* orthorhombic SrCuO2: optB88-vdW N(E) within ~0.4 eV of E_F 0.175 states/eV per atom
* FeCoNi5Pt in #71: EAM (force field) G_H 70.72 GPa, VRH Young's modulus 188.8 GPa, maximum zone-centre vibrational frequency of the computational cell 305.9 1/cm, formation energy referenced to the Fm-3m phases of FeCoPt6 and FeCoNi6 -35.99 meV atom⁻¹, ν_H 0.335, isotropic aggregate V_P 5.044 km s⁻¹
* (010)-oriented MgInBi surface in #62, film thickness 10.0 Å: PET-OMat-S (machine-learned potential) surface energy σ 0.3 J m⁻²
* ordered Ga0.375Al0.625P in #38, substitutional Si impurity at the Ga site (Si_Ga) (site 2 of 2), sublattice concentration 1/6: PBEsol+D3(BJ) (remark: doubtful: it includes the strain energy of another functional's geometry) ΔE_sub 1.0 eV
* HfRhNiSn in F-43m, (110) surface, 9.0 Å film: r²SCAN mean NN distance 2.632 angstrom, film thickness (nucleus to nucleus) 7.018 angstrom, minimum interatomic distance 2.583 angstrom
* (100)-oriented MnZrS3 surface in #11, film thickness 13.9 Å: HSE03 maximum spin magnetic moment on a single atom 4.461 μB
* Sc3RhNi2SiGe2 in Amm2: LAK N(E) within ~0.4 eV of E_F 0.475 states/eV per atom
* Ti4NiCu in #123: PBEsol computed energy band gap 0.0 eV
* AuCu2In4 in #2: LDA N(E) within ~0.4 eV of E_F 0.362 states/eV per atom
* Zr2Ta3NbN2 in #99: PBEsol+DMFT max. long-lived d moment (PM state) 0.028 μB, largest unscreened (instantaneous) d-shell local moment 1.717 μB, quasiparticle mass renormalization 1.015
* Y4Zn3Al in #166: MACE-MPA-0 (machine-learned potential) C44 29.71 GPa, ν_H 0.259
* RuPtNi2Al2 in #99: LDA N(E) within ~0.2 eV of E_F 0.887 states/eV per atom
* UPt in #63: BEEF-vdW N(E) within ~0.2 eV of E_F 2.102 states/eV per atom, mean carrier speed at the Fermi energy 1.445 10⁵ m/s, spin polarization near E_F 52.10 %
* YF3 in P-3c1, (0001) surface, 10.4 Å film: r²SCAN+SOC ionization potential 9.2 eV
* (11-20)-oriented Sc2In2S surface in #166, film thickness 8.7 Å: PBEsol computed energy band gap 0.0 eV
* VCo2Pt in #123, substitutional Mn impurity at the Co site (Mn_Co), sublattice concentration 1/16: PBEsol (remark: doubtful) ΔE_sub 0.1 eV
* (100)-oriented MgAg2SiS4 surface in #121, film thickness 13.7 Å: LDA electron affinity (EA) 5.1 eV
* RuNiCu8Al2 in P3m1, Pt substituting for Ni, 1 in 4: HSE06 ΔE_sub -0.7 eV
* Ti3Si2 in #127: vdW-DF-cx N(E) within ~0.4 eV of E_F 0.810 states/eV per atom
* Co2PtNi2 in #166: r²SCAN ΔH_f 0.0 eV/atom
* (010)-oriented Zn2HfO4 surface in #55, film thickness 9.6 Å: PBEsol ionization potential 6.0 eV
* CoO8Cl2 in #148, sheet, 2-layer slab: HISS net magnetization 0.3 Bohr magnetons per atom
* Hf5Te8 in #12, substitutional S impurity at the Te site (S_Te) (site 1 of 3), sublattice concentration 1/16: r²SCAN+rVV10 N(E) within ~0.4 eV of E_F 0.440 states/eV per atom
* (110)-oriented lithium cadmium borate surface in #2, film thickness 8.8 Å: GAM electron affinity (EA) 2.7 eV